Calculated properties

formula & system & theory & remark & result \\
\hline
amorphous SiO$_{2}$ surface with 4.1 OH groups per nm² & band of the O-H stretch of weakly hydrogen-bonded OH bonded to Si (2 modes per cell) at the reacting site before the step O-H* + O-MoOCl3* → (O)2MoOCl2* + HCl (earlier: MoOCl4 binds at O-H and loses Cl as HCl), in-plane cell area of 1.5 nm² & r2SCAN+rVV10 & such values missed their lab check in r2SCAN+rVV10; one small patch, and a learned potential made the glass & minimum harmonic wavenumber among the band's modes 3736 cm⁻¹; highest harmonic normal-mode frequency within the band 3746 cm⁻¹ \\
(0001)-oriented β-Si$_{3}$N$_{4}$ with 6.0 NH$_{2}$ and 6.0 NH surface species per nm² & band of the symmetric N-H stretch of weakly hydrogen-bonded NH2 bonded to Si (2 modes per cell) at the reacting site after the step N-MoF5* + NH3 → N-MoF4(NH2)* + HF (earlier: MoF6 binds at N-H and loses F as HF; one surface proton had also moved), in-plane cell area of 1.5 nm² & r2SCAN+rVV10 & such values missed their lab check in r2SCAN+rVV10; the product may have lower forms & minimum harmonic wavenumber among the band's modes 3494 cm⁻¹; highest harmonic normal-mode frequency within the band 3510 cm⁻¹ \\
amorphous InGaZnO4 with 6.9 OH per nm² & band of the O-H stretch of OH bonded to Ga and In (2 modes per cell) at the reacting site before the step O-H* + O-AlCl2* → (O)2AlCl* + HCl (earlier: AlCl3 monomer binds at O-H and loses Cl as HCl), 1.2 nm² cell & r2SCAN+rVV10 & such values missed their lab check in r2SCAN+rVV10; one small patch, and a learned potential made the glass; other bonds also changed, which the equation doesn't show & minimum harmonic wavenumber among the band's modes 3749 cm⁻¹; highest harmonic normal-mode frequency within the band 3773 cm⁻¹; band position in the harmonic approximation with the electric vector perpendicular to the surface 3765 cm⁻¹; harmonic frequency ω as probed by a surface-parallel IR field 3753 cm⁻¹ \\
bare ruthenium (0001) substrate & band of the rock of CH3 bonded to three Ru (4 modes per cell) at the reacting site before the step AlMe2* → AlMe* + Me* (earlier: AlMe3 monomer dissociates at its bond to Me), in-plane cell area of 1.0 nm² & r2SCAN+rVV10 & such values missed their lab check in r2SCAN+rVV10; one Me had left the Al atom beforehand, which the equation doesn't show; other bonds also changed, which the equation doesn't show & minimum harmonic wavenumber among the band's modes 420 cm⁻¹; highest harmonic normal-mode frequency within the band 468 cm⁻¹ \\